First-principles data

1. one Cl atom replacing one O atom in a-InGaZnO4 at a reduced density of 5.24 g/cm³, oxygen site, original nearest neighbors: Ga 1.82 Å, In 2.15 Å, In 2.19 Å: HSE06 (remark: a learned potential made the glass; not checked against measurements; one site in one model) Fermi level, counted upwards from the conduction band minimum, at which the ion takes two electrons and parts into a neutral O vacancy and a distant ion (charge +1) 0.31 eV
2. Cl_O in amorphous In-Ga-Zn-O (In:Ga:Zn = 5:1:3), O site with d(O–Ga) = 1.79 Å, d(O–Zn) = 1.88 Å, d(O–In) = 2.10 Å in the defect-free cell: HISS (remark: a learned potential made the glass; not checked against measurements; one site in one model) Fermi level, counted upwards from the conduction band minimum, at which the ion takes two electrons and parts into a neutral O vacancy and a distant ion (charge +1) -0.33 eV
3. Cl on O's site in amorphous In-Ga-Zn oxide (In:Ga:Zn = 2:1:1), mean over sites: DD-PBE0 (remark: a learned potential made the glass; not checked against measurements; the sites that gave a value needn't be typical) Fermi level, counted upwards from the conduction band minimum, at which the ion takes two electrons and parts into a neutral O vacancy and a distant ion (charge +1) 0.01 eV
4. F_O in amorphous In-Ga-Zn-O (In:Ga:Zn = 1:3:2), O site originally coordinated by two Ga at 1.82 and 1.88 Å and one Zn at 1.94 Å: HSE06 (relaxed in HSE06) (remark: a learned potential made the glass; not checked against measurements; one site in one model) Fermi level, counted upwards from the conduction band minimum, at which the ion takes two electrons and parts into a neutral O vacancy and a distant ion (charge +1) 0.11 eV
5. F_O in amorphous In-Ga-Zn-O (In:Ga:Zn = 2:3:1), O site originally coordinated by two Ga at 1.85 and 2.02 Å and one In at 2.09 Å: HSE06 (remark: a learned potential made the glass; not checked against measurements; one site in one model) Fermi level, counted upwards from the conduction band minimum, at which the ion takes two electrons and parts into a neutral O vacancy and a distant ion (charge +1) 0.49 eV
6. O-site F dopant in a-Ga2O3, mean value over the sites: DD-PBE0 (remark: a learned potential made the glass; not checked against measurements) Fermi level, counted upwards from the conduction band minimum, at which the ion takes two electrons and parts into a neutral O vacancy and a distant ion (charge +1) -0.62 eV
7. F_O in amorphous In-Ga-Zn-O (In:Ga:Zn = 3:1:1), parent site O, CN = 4: Ga (2.00 Å), In (2.19, 2.32, 2.34 Å): HSE06 (remark: a learned potential made the glass; not checked against measurements; one site in one model) Fermi level, counted upwards from the conduction band minimum, at which the ion takes two electrons and parts into a neutral O vacancy and a distant ion (charge +1) 1.42 eV
8. Cl_O in amorphous In-Ga-Zn-O (In:Ga:Zn = 4:1:1), parent site O, CN = 4: Zn (2.02 Å), In (2.16, 2.16, 2.39 Å): HSE06 (remark: a learned potential made the glass; not checked against measurements; one site in one model) Fermi level, counted upwards from the conduction band minimum, at which the ion takes two electrons and parts into a neutral O vacancy and a distant ion (charge +1) 0.71 eV
9. Cl on O's site in amorphous In-Ga-Zn oxide (In:Ga:Zn = 3:2:1), at an O site originally bonded to Ga at 1.89 Å, Zn at 1.94 Å, In at 2.18 Å, In at 2.49 Å: HSE06 (relaxed in HSE06) (remark: a learned potential made the glass; not checked against measurements; one site in one model; includes a lasting rearrangement of the glass) Fermi level, counted upwards from the conduction band minimum, at which the ion takes two electrons and parts into a neutral O vacancy and a distant ion (charge +1) 0.68 eV
10. F on O's site in amorphous In-Ga oxide (In:Ga = 3:1), at an O site originally bonded to Ga at 1.84 Å, Ga at 1.88 Å, In at 2.18 Å: HISS (remark: a learned potential made the glass; not checked against measurements; one site in one model) Fermi level, counted upwards from the conduction band minimum, at which the ion takes two electrons and parts into a neutral O vacancy and a distant ion (charge +1) 0.57 eV
11. F on O's site in amorphous Ga-Zn oxide (Ga:Zn = 1:1), at an O site originally bonded to Ga at 1.83 Å, Ga at 1.84 Å, Zn at 1.98 Å: HSE06 (remark: a learned potential made the glass; not checked against measurements; one site in one model; includes a lasting rearrangement of the glass) Fermi level, counted upwards from the conduction band minimum, at which the ion takes two electrons and parts into a neutral O vacancy and a distant ion (charge +1) -0.06 eV
12. F on O's site in amorphous In-Ga-Zn oxide (In:Ga:Zn = 1:3:6), at an O site originally bonded to Ga at 1.87 Å, Ga at 1.95 Å, Zn at 1.99 Å, Zn at 2.33 Å: HSE06 (relaxed in HSE06) (remark: a learned potential made the glass; not checked against measurements; one site in one model) Fermi level, counted upwards from the conduction band minimum, at which the ion takes two electrons and parts into a neutral O vacancy and a distant ion (charge +1) 0.37 eV
13. F on O's site in amorphous In-Ga-Zn oxide (In:Ga:Zn = 2:1:3), at an O site originally bonded to Ga at 1.87 Å, Zn at 1.97 Å, Zn at 2.02 Å, Zn at 2.20 Å: HSE06 (remark: a learned potential made the glass; not checked against measurements; one site in one model) Fermi level, counted upwards from the conduction band minimum, at which the ion takes two electrons and parts into a neutral O vacancy and a distant ion (charge +1) 0.96 eV
14. F_O in amorphous In-Ga-Zn-O (In:Ga:Zn = 1:1:2), where the removed O had bonds to In (2.04 and 2.17 Å) and Zn (2.07 and 2.10 Å): HSE06 (relaxed in HSE06) (remark: a learned potential made the glass; not checked against measurements; one site in one model) Fermi level, counted upwards from the conduction band minimum, at which the ion takes two electrons and parts into a neutral O vacancy and a distant ion (charge +1) 0.19 eV
15. Cl on O's site in amorphous Ga-Zn oxide (Ga:Zn = 1:2), at an O site originally bonded to Ga at 1.92 Å, Zn at 1.96 Å, Zn at 1.99 Å, Zn at 2.09 Å: DD-PBE0 (remark: a learned potential made the glass; not checked against measurements; one site in one model; includes a lasting rearrangement of the glass) Fermi level, counted upwards from the conduction band minimum, at which the ion takes two electrons and parts into a neutral O vacancy and a distant ion (charge +1) -0.36 eV
16. F dopant at the O site of amorphous In-Ga-O with cation ratio In:Ga = 1:2, O site originally coordinated by two Ga at 1.84 and 1.88 Å and one In at 2.17 Å: DD-PBE0 (remark: a learned potential made the glass; not checked against measurements; one site in one model) Fermi level, counted upwards from the conduction band minimum, at which the ion takes two electrons and parts into a neutral O vacancy and a distant ion (charge +1) 0.03 eV